First-principles data

Crystal & Space group & Theory & V/N [Å^3/atom] \\
\hline
Pb3SnSe4 & P4/mmm & DFT-PBEsol & 28 \\